Within OFR2, hexagonal Sc₃Sn₂Si₃ in P6̄2m, No. 189 (remark: doubtful: it includes the strain energy of another functional's geometry) is found to have a mixing energy relative to Sc₃Si₅ and Sc₃Sn₅ in the P6̄2m structure of 95.77 meV per atom.

Within PET-OMAD-S (machine-learned potential), hexagonal Sc₃Sn₃Si₂ in P6̄2m, No. 189 (remark: doubtful: the cell and its end members may not have kept one structure) is found to have a mixing energy relative to Sc₃Si₅ and Sc₃Sn₅ in the P6̄2m structure of 31.65 meV per atom.